Q: What does harmonic transition-state theory on RPBE//rev-vdW-DF2 give for the formation of Ru(acac)* and CH$_3$C(O)CHC(CH$_2$)O* from the adsorbed acetylacetonato complex Ru(CH$_3$C(O)CHC(CH$_2$)O)(acac) on Ru(10$\bar{1}$1) (acac: acetylacetonate)?
A: The lg(k$_{fwd}$/s⁻¹) at 200 °C is 4.4, the lg(k$_{fwd}$/s⁻¹) at 300 °C is 6.4 and the lg(k$_{fwd}$/s⁻¹) at 400 °C is 7.7.

Q: What does harmonic transition-state theory on rev-vdW-DF2 give for the reaction Ru(EtCp)* + H* → Ru* + EtCpH* on Ru/Si-terminated CsCl-type RuSi(110) (EtCpH: 1-ethylcyclopentadiene) (remark: this method missed its lab check on barriers; the saddle has no imaginary mode on a rigid slab; close to its periodic image, so may depend on the cell's size; the saddle is only one stage's, and another may be higher; the barrier may be too low, as DFT didn't follow the whole path; DFT didn't follow the whole path)?
A: The log10 of the forward reaction rate per site in s⁻¹ at unit coverages and 200 °C is -17.9, the log10 of the forward reaction rate per site in s⁻¹ at unit coverages and 300 °C is -12.9, the log10 of the forward reaction rate per site in s⁻¹ at unit coverages and 400 °C is -9.4 and the base-10 logarithm of the per-site reverse rate constant in s⁻¹ at 300 °C and unit coverages is 1.9.

Task: estimate the harmonic transition-state theory on optB88-vdW//rev-vdW-DF2 result for the reaction AlH3(N(CH3)3)* → AlH3* + N(CH3)3* on Al-terminated θ-CuAl2(001) (remark: the same calculation in rev-vdW-DF2 missed its lab check on barriers).
Answer: lg(k$_{fwd}$/s⁻¹) at 200 °C 5.8, lg(k$_{fwd}$/s⁻¹) at 300 °C 7.2, lg(k$_{fwd}$/s⁻¹) at 400 °C 8.2, base-10 logarithm of the per-site reverse rate constant in s⁻¹ at 300 °C and unit coverages 8.7 and log₁₀ of the surface reaction probability per collision from the gas phase at 300 °C 0.0

Q: What does harmonic transition-state theory on rev-vdW-DF2 give for the reaction SiCl3* → SiCl2* + Cl* on Si-terminated C49-TiSi2(021) (axes a < c < b) (remark: this method missed its lab check on barriers)?
A: The lg(k$_{fwd}$/s⁻¹) at 200 °C is 8.8, the lg(k$_{fwd}$/s⁻¹) at 300 °C is 9.5, the lg(k$_{fwd}$/s⁻¹) at 400 °C is 9.9 and the base-10 logarithm of the per-site reverse rate constant in s⁻¹ at 300 °C and unit coverages is 4.3.

Task: estimate the harmonic transition-state theory on RPBE//rev-vdW-DF2 result for the reaction Al(CH3)2(Cp)* → Al(CH3)(Cp)* + CH3* on Al/Co-terminated CoAl(110) (remark: no saddle, as the path falls straight to the products; the reactant is unbound in this method, so this means little).
Answer: lg(k$_{fwd}$/s⁻¹) at 200 °C 13.0, lg(k$_{fwd}$/s⁻¹) at 300 °C 13.1 and lg(k$_{fwd}$/s⁻¹) at 400 °C 13.1

Task: estimate the harmonic transition-state theory on r²SCAN+rVV10//rev-vdW-DF2 result for dissociation of adsorbed H$_2$ into 2 adsorbed H atoms on Co(0001) (remark: the same calculation in rev-vdW-DF2 missed its lab check on barriers; a stray imaginary mode, so a lower structure may lie near; it probably has a faster way to split; DFT didn't follow the whole path).
Answer: lg(k$_{fwd}$/s⁻¹) at 200 °C 11.3, lg(k$_{fwd}$/s⁻¹) at 300 °C 11.9, lg(k$_{fwd}$/s⁻¹) at 400 °C 12.3, base-10 logarithm of the per-site reverse rate constant in s⁻¹ at 300 °C and unit coverages 4.5 and log₁₀ of the surface reaction probability per collision from the gas phase at 300 °C -0.2

Task: estimate the harmonic transition-state theory on r²SCAN+rVV10//rev-vdW-DF2 result for the reaction Ni(PF3)4* → Ni(PF3)3* + PF3* on Ni/Si-terminated NiSi(111) precovered with 13.0 Si per nm² (1.54 nm² cell) (remark: the same calculation in rev-vdW-DF2 missed its lab check on clean surfaces' barriers; the surface itself rearranges; the search may have missed a lower arrangement of the layer).
Answer: lg(k$_{fwd}$/s⁻¹) at 200 °C 4.0, lg(k$_{fwd}$/s⁻¹) at 300 °C 5.5, lg(k$_{fwd}$/s⁻¹) at 400 °C 6.6, base-10 logarithm of the per-site reverse rate constant in s⁻¹ at 300 °C and unit coverages 1.4 and log₁₀ of the surface reaction probability per collision from the gas phase at 300 °C -7.1

Task: estimate the harmonic transition-state theory on RPBE//rev-vdW-DF2 result for the reaction TaI5* + SiH3* → TaI4* + SiH3I* on Si-terminated TaSi2(10-12) (remark: close to its periodic image, so may depend on the cell's size; the barrier may be far too high, as the path may not begin at the reactant's lowest pose; further bonds break past the saddle).
Answer: log10 of the forward reaction rate per site in s⁻¹ at unit coverages and 200 °C -1.0, log10 of the forward reaction rate per site in s⁻¹ at unit coverages and 300 °C 1.4, log10 of the forward reaction rate per site in s⁻¹ at unit coverages and 400 °C 3.2 and base-10 logarithm of the per-site reverse rate constant in s⁻¹ at 300 °C and unit coverages -1.2

Task: estimate the harmonic transition-state theory on optB88-vdW//rev-vdW-DF2 result for the reaction Mo(N(CH3)2)* + H* → Mo* + HN(CH3)2* on Mo(321) (remark: the same calculation in rev-vdW-DF2 missed its lab check on barriers; the saddle is only one stage's, and another may be higher; the barrier may be too low, as DFT didn't follow the whole path; DFT didn't follow the whole path).
Answer: log10 of the forward reaction rate per site in s⁻¹ at unit coverages and 200 °C -4.2, log10 of the forward reaction rate per site in s⁻¹ at unit coverages and 300 °C -1.2, log10 of the forward reaction rate per site in s⁻¹ at unit coverages and 400 °C 1.0 and base-10 logarithm of the per-site reverse rate constant in s⁻¹ at 300 °C and unit coverages 7.0

Task: estimate the harmonic transition-state theory on rev-vdW-DF2 result for the reaction Ni(tmeda)Cl2* + Al(CH3)3* → Ni(tmeda)Cl* + Al(CH3)3Cl* on Al/Ni-terminated NiAl(110) (tmeda: tetramethylethylenediamine) (remark: this method missed its lab check on barriers; close to its periodic image, so may depend on the cell's size; the path may rise further; only an estimate, as no saddle converged; further bonds break past the saddle).
Answer: log10 of the forward reaction rate per site in s⁻¹ at unit coverages and 200 °C 8.8, log10 of the forward reaction rate per site in s⁻¹ at unit coverages and 300 °C 9.3, log10 of the forward reaction rate per site in s⁻¹ at unit coverages and 400 °C 9.7 and base-10 logarithm of the per-site reverse rate constant in s⁻¹ at 300 °C and unit coverages 3.3

Task: estimate the harmonic transition-state theory on rev-vdW-DF2 result for CH$_3$CH(CH$_3$)CH$_3$* → CH$_3$C(CH$_3$)CH$_3$* + H* on the Si-terminated tetragonal WSi$_2$(112) surface (remark: this method missed its lab check on barriers).
Answer: lg(k$_{fwd}$/s⁻¹) at 200 °C -0.9, lg(k$_{fwd}$/s⁻¹) at 300 °C 1.3, lg(k$_{fwd}$/s⁻¹) at 400 °C 2.9, base-10 logarithm of the per-site reverse rate constant in s⁻¹ at 300 °C and unit coverages -5.6 and log₁₀ of the surface reaction probability per collision from the gas phase at 300 °C -10.7

Task: estimate the harmonic transition-state theory on optB88-vdW//rev-vdW-DF2 result for the reaction TiCpCl* → TiCl* + (Cp)* on Al-terminated γ-TiAl(110) (remark: the same calculation in rev-vdW-DF2 missed its lab check on barriers; the saddle has no imaginary mode on a rigid slab).
Answer: lg(k$_{fwd}$/s⁻¹) at 200 °C -4.4, lg(k$_{fwd}$/s⁻¹) at 300 °C -1.2, lg(k$_{fwd}$/s⁻¹) at 400 °C 1.0 and base-10 logarithm of the per-site reverse rate constant in s⁻¹ at 300 °C and unit coverages 9.6

Task: estimate the harmonic transition-state theory on optB88-vdW//rev-vdW-DF2 result for the dissociation of adsorbed CCHCHCHCCH$_2$CH$_2$CHO into adsorbed CCHCHCHCCH$_2$CH$_2$CO and H on Rh(111) (remark: the same calculation in rev-vdW-DF2 missed its lab check on barriers).
Answer: lg(k$_{fwd}$/s⁻¹) at 200 °C 12.5, lg(k$_{fwd}$/s⁻¹) at 300 °C 12.7, lg(k$_{fwd}$/s⁻¹) at 400 °C 12.8 and base-10 logarithm of the per-site reverse rate constant in s⁻¹ at 300 °C and unit coverages 6.0

Q: What does harmonic transition-state theory on optB88-vdW//rev-vdW-DF2 give for the reaction AlH(acac)* → AlH* + acac* on Al/Ir-terminated IrAl(110) (acac: acetylacetonate) (remark: the same calculation in rev-vdW-DF2 missed its lab check on barriers; a bond is so stretched that an adsorbate may be little more than its pieces; the saddle has no imaginary mode on a rigid slab; the surface itself rearranges; the barrier may be far too high, as the path may not begin at the reactant's lowest pose)?
A: The lg(k$_{fwd}$/s⁻¹) at 200 °C is -8.7, the lg(k$_{fwd}$/s⁻¹) at 300 °C is -5.4 and the lg(k$_{fwd}$/s⁻¹) at 400 °C is -3.1.

Q: What does harmonic transition-state theory on rev-vdW-DF2 give for cyclo[CH(O)CHCHCHCH]* → C5H5* + O* on the W(110) surface (remark: this method missed its lab check on barriers)?
A: The lg(k$_{fwd}$/s⁻¹) at 200 °C is 11.0, the lg(k$_{fwd}$/s⁻¹) at 300 °C is 11.5, the lg(k$_{fwd}$/s⁻¹) at 400 °C is 11.8 and the base-10 logarithm of the per-site reverse rate constant in s⁻¹ at 300 °C and unit coverages is -2.7.

Q: What does harmonic transition-state theory on RPBE//rev-vdW-DF2 give for the decomposition of adsorbed IrCl to Ir and Cl adatoms on Ir(111) precovered with 16.5 × 10¹⁴ Si atoms/cm² (lateral cell area: 1.03 nm²) (remark: the surface itself rearranges; the layer rearranges into a lower form than its reference; an adsorbed state may be short-lived; the layer has a lower arrangement that the search missed; the saddle has no imaginary mode on a rigid slab; counts from the reactant's rearranged layer; the top may be too high, as its layer is in a higher form than the reactant's; the layer is metastable)?
A: The lg(k$_{fwd}$/s⁻¹) at 200 °C is 8.2, the lg(k$_{fwd}$/s⁻¹) at 300 °C is 8.9 and the lg(k$_{fwd}$/s⁻¹) at 400 °C is 9.4.